DFT results

formula; space group; case; theory; remark; result
added Mo atom in a-MgSiO3; -; q = +2, midgap Fermi level, mean over the most stable site in each supercell; r²SCAN; "not checked against measurements; a learned potential made the glass; the glass settled further in some cells"; "dissolution energy relative to bulk Mo 3.04 eV; dissolution energy with respect to a free Mo atom -2.57 eV"
Al1 Mo3; Pm-3n; Bi_{Mo} center; r²SCAN; not checked against measurements; heat of solution of bismuth (references: bulk Bi and bulk Mo) 4.16 eV
TiAlN2; I41/amd; Fe on N's site, an ordered alloy; optB86b-vdW on r²SCAN geometries; not checked against measurements; E_sol(Fe) vs. bulk Fe and N2 7.79 eV
Co1 Si2; Fm-3m; Ir_{Si} center, chemical-potential range limited by precipitation of the pure elements or by vacancies forming spontaneously, without other compounds as competing phases; r²SCAN; not checked against measurements; "dissolution energy of Ir from bulk Ir (Co-rich) 0.12 eV; dissolution energy of Ir from bulk Ir (Si-rich) 0.74 eV"
added Ni atom in a-Si2N2O; -; q = +1, midgap Fermi level, mean over the most stable site in each supercell; r²SCAN+rVV10 on r²SCAN geometries; "not checked against measurements; a learned potential made the glass; the guest binds to a flaw of the glass in some cells"; "dissolution energy relative to bulk Ni 2.01 eV; dissolution energy with respect to a free Ni atom -2.83 eV"
Mo1 P1; P-6m2; vanadium interstitial defect; PBEsol on r²SCAN geometries; not checked against measurements; dissolution energy of V, referenced to bulk V 5.13 eV
LaAlO3 with an amorphous structure; -; one Ar atom, most stable site in a single supercell, center 2.21 Å from the nearest unperturbed host atom, shortest guest–host distance d(Ar–O) = 2.76 Å; rev-vdW-DF2 on r²SCAN+rVV10 geometries; "not checked against measurements; a learned potential made the glass; bonds of the glass change"; solution energy E_sol (gas-phase reference, negative = bound) 1.23 eV
added Nb atom in a-W36Si14N50; -; seeded in the largest open-volume sites and relaxed, site-averaged; PBEsol on r²SCAN geometries; "not checked against measurements; a learned potential made the glass"; dissolution energy relative to bulk Nb -1.21 eV
an extra Nb atom in amorphous Si3N4; -; charge +4, Fermi level at mid-gap, mean over cells' lowest sites; DD-PBE0 on r²SCAN geometries; "not checked against measurements; a learned potential made the glass; the guest binds to a flaw of the glass in some cells"; dissolution energy with respect to a free Nb atom -1.99 eV
added Ir atom in a-Zr2Al2O7; -; q = -1, midgap Fermi level, mean over the most stable site in each supercell; DD-PBE0 on r²SCAN geometries; "not checked against measurements; a learned potential made the glass"; dissolution energy with respect to a free Ir atom -1.77 eV
Rh1 Si1; Pnma; Ir_{Si} center, chemical-potential range limited by precipitation of the pure elements or by vacancies forming spontaneously, without other compounds as competing phases; PBEsol on r²SCAN geometries; "not checked against measurements; may not be converged with the cell's size"; "dissolution energy of Ir from bulk Ir (Rh-rich) 2.14 eV; dissolution energy of Ir from bulk Ir (Si-rich) 3.91 eV"
N3 Ta4; I4/mmm; fluorine trapped by the nitrogen vacancy, lowest-energy V_N site, F coordination: 5 Ta + 4 N, incl. E_f(V_N), μ_F from F2(g), μ_N from pure N; RPBE on rescaled r²SCAN geometries; not checked against measurements; "dissolution energy neglecting zero-point vibrations 0.85 eV; energy of solution corrected for zero-point vibrations using r2SCAN frequencies 0.88 eV"